DFT results

CeCdPO (R-3m, rhombohedral), on the lattice of CeZnPO
functional: BEEF-vdW
electronic DOS in a window of about ±0.2 eV centered on the Fermi energy: 1.281 states/eV per atom
spin polarisation near the Fermi level: 91.80 %
highest spin moment of any atom: 0.848 μB

RhB2 (Pmmn, orthorhombic)
functional: r²SCAN
atomic volume: 9.2 A^3/atom

CuS (P63/mmc, hexagonal)
functional: TM
remark: doubtful
energy relative to the C2/m phase: 41.04 meV atom⁻¹

Na2LaSbSe4 (P2/m, monoclinic)
functional: r²SCAN
formation enthalpy: -1.37 eV atom⁻¹

CrGaF6 (R-3, rhombohedral)
functional: HSE06
atomic volume: 12.3 A^3/atom

Y3Zn2Ga (P-3m1, trigonal), +2.4% biaxial strain in the (0001) plane
functional: HSE06
atomic volume: 23.9 A^3/atom

YInRu2O7 (Imma, orthorhombic)
functional: HISS
remark: not the ground state
magnetic moment per atom: 0.36 μB per atom

CeCo3B2 (P6/mmm)
functional: LAK
calculated band-gap energy: 0.00 eV
experiment: band gap = 0 eV (a metal, no gap)

LiPAsN (I212121, orthorhombic)
functional: r²SCAN
D_calc: 3.649 g/cc
average nearest-neighbor distance: 2.002 Å
lattice parameter a: 4.905 Å
cell parameter along the b axis: 5.620 Å
lattice parameter c: 8.378 Å
average nearest-neighbor distance at the 6-coordinate Li site: 2.496 Å

CsAsH (C2/m)
functional: TASK
mh* (harmonic average over directions): 0.822 mₑ

MnCN2 (P-6m2), on the lattice of FeCN2
functional: PBEsol
average nearest-neighbor distance: 1.458 Å
average nearest-neighbor distance at the 6-coordinate Mn site: 2.109 Å

ilmenite NiTiO3, R-3 order with 25% unlike pairs
functional: mTASK
highest spin moment of any atom: 1.724 μB
experiment: NiTiO3 (trigonal, R-3): ordered moment = 2.2 μB (for Ni, 4.2 K)

Ge6SnTe8 (R-3, rhombohedral)
functional: r2SCAN+rVV10
remark: doubtful: the gap is so narrow that the bands may be crossed or inverted
calculated band-gap energy: 0.04 eV

CsCrO2 (Fd-3m)
functional: r2SCAN+rVV10
formation enthalpy: -1.90 eV atom⁻¹

SnPtS2Te2 (Imm2, orthorhombic), -2% uniaxial strain along [010]
functional: r²SCAN
maximum distance from Sn to its first-shell neighbors: 2.895 Å
mean ε_trans: 0.496 %

Fe3Pt12Al (P4/mmm, tetragonal), +0.75% biaxial strain in the (001) plane
functional: HSE06
calculated band-gap energy: 0.00 eV